wurtzite aluminum nitride [P63mc], Sc_Al–V_N complex, charge 0, spin 1/2, about Cs symmetry, nucleus: N with 4 Al at 1.88 to 1.90 Å, 4.23 Å from the atom with the most spin, mean of 2 alike
functional: HSE06
spin-up minus spin-down p occupation in the atom's PAW sphere: 0.005 electrons

monoclinic hafnium oxide, N_O–Sn_Hf complex, charge 0, spin 1/2, on the O site with 3 Hf at a mean 2.08 Å, about C1 symmetry, nucleus: O with 4 Hf at 2.14 to 2.25 Å, 3.0 Å from the atom with the most spin
functional: HSE06
remark: this charge is never the stable one
spin-up minus spin-down p occupation in the atom's PAW sphere: 0.009 electrons

β-gallium oxide [C2/m], Be_Ga–Sn_Ga complex, charge +1, spin 1/2, on the Ga site with 4 O at a mean 1.84 Å and the Ga site with 6 O at a mean 2.00 Å, about Cs symmetry, nucleus: O with 1 Be at 1.95 Å and 2 Ga at 2.10 Å, with the most spin
functional: HSE06
spin-up minus spin-down p occupation in the atom's PAW sphere: 0.723 electrons